| crystal | symmetry | functional | remark | net spin moment [μB/atom] |
|---|---|---|---|---|
| Mn2NiCuAl2 | C2/m | r²SCAN | - | 0.00 |
| Ca5La2Mn8O24 | Pm | r2SCAN+U | - | 0.00 |
| Rh4O3 | P42/nmc | r²SCAN | - | 0.00 |
| Ti4NbMoAl2 | Amm2 | r²SCAN | - | 0.00 |
| Al2WO5 | C2/m | r²SCAN | - | 0.00 |
| ScB | P3m1 | r²SCAN | the magnetic order is undecided | 0.01 |
| GaHf2O4 | P-1 | r²SCAN | - | 0.00 |
| InTaF3 | Cmcm | r²SCAN | the magnetic order is undecided | 0.15 |
| Cs5KAsI3 | Amm2 | r²SCAN | - | 0.00 |
| LiTi4V3N8 | R-3m | r²SCAN | - | 0.00 |
| LaYIrO5 | P4/m | r²SCAN | - | 0.00 |
| Mn2PdBi2 | Cm | r2SCAN+rVV10 | - | 0.77 |
| CoMnO2 | Pmn2_1 | r²SCAN | - | 0.00 |
| Ni3Pd5 | Im-3m | r²SCAN | - | 0.53 |
| Hf3ZnC2 | P63/mmc | r²SCAN | - | 0.00 |
| Mg3TaO5 | Pmma | r²SCAN | - | 0.00 |
| MnCr2Te4 | Fd-3m | r2SCAN+rVV10 | - | 1.57 |
| YbHgCl2 | P-3m1 | HSEsol | - | 0.00 |
| BeAlZrBO6 | P-1 | r²SCAN | - | 0.00 |
| ScMgCF | P6_3mc | r²SCAN | - | 0.00 |
| Mn2InTiTe5 | P3 | r2SCAN+rVV10 | - | 0.00 |
| SbSe3 | R-3 | r2SCAN+rVV10 | - | 0.00 |
| ZrV2O5 | Cmcm | r²SCAN | - | 0.00 |
| Ca(BH4)2 | P4_2/m | r²SCAN | - | 0.00 |
| La3Mn2N6 | I4/mmm | GGA-PBEsol | - | 0.00 |
| Ni2Sc2Te5 | R-3m | r2SCAN+rVV10 | - | 0.00 |
| Mn2RhPt | Pmmm | r²SCAN | - | 0.00 |
| In8C | Pmma | r²SCAN | - | 0.00 |
| LaTi15O24 | R-3 | r2SCAN+U | the magnetic order is undecided | 0.38 |
| CdIn2PbAs4 | I-42m | r2SCAN+rVV10 | - | 0.00 |
| GeSi2Te3 | R3m | optB86b-vdW | - | 0.00 |
| A-type Y2O3 | P-3m1 | r2SCANh | - | 0.00 |